DFT results

According to r2SCAN+U+rVV10, Sn2WF8 in C2/m has a hole mass within layers of 5.2 m_e, a hole density of states mass of 4.0 m_e, an effective density of valence states at 300 K of 2e+20 per cm³, a distance to the next valence band of its spin of 0.07 eV and a distance to the valence top of the other spin of 0.75 eV.
According to r2SCAN+rVV10, MgPu2Br6 in C2/m has a hole mass within layers of 12 m_e, a hole density of states mass of 15 m_e, an effective density of valence states at 300 K of 1.4e+21 per cm³ and a distance to the next valence band of its spin of 0.00 eV.